Q: What does SG4 give for Ta3Mo8 (space group C2/m)?
A: The theoretical E<sub>gap</sub> is 0.00 eV.

Q: What does DFT-HSE06 give for the (110) face of RuRh<sub>2</sub>Pd (space group P4/mmm) (7.6 Å thick film)?
A: The theoretical E<sub>gap</sub> is 0.00 eV.

Task: estimate the DFT-HSE06 result for the (110) surface of FeCoPdNi (space group P4mm) (5.4 Å film).
Answer: theoretical E<sub>gap</sub> 0.00 eV

Q: What does HISS give for the (100) face of Mg<sub>2</sub>Zn<sub>3</sub>S<sub>5</sub> (space group I-4m2) (7.7 Å thick film)?
A: The theoretical E<sub>gap</sub> is 4.35 eV.

Task: estimate the rVV10 result for Co<sub>3</sub>Zn<sub>2</sub>Ge<sub>2</sub> (space group R-3m).
Answer: theoretical E<sub>gap</sub> 0.00 eV

Task: estimate the HISS result for the (100) face of CdHg<sub>2</sub>Zn<sub>2</sub>Se<sub>5</sub> (space group I-4m2) (8.3 Å thick film).
Answer: theoretical E<sub>gap</sub> 2.05 eV

Q: What does vdW-DF3-opt1 give for the (001) face of Nb<sub>2</sub>NiGe<sub>2</sub> (space group C2/m) (8.2 Å thick film)?
A: The theoretical E<sub>gap</sub> is 0.00 eV.

Task: estimate the DFT-HSE06 result for the (110) surface of RuIr4 (space group I4/m) (17.1 Å film).
Answer: theoretical E<sub>gap</sub> 0.00 eV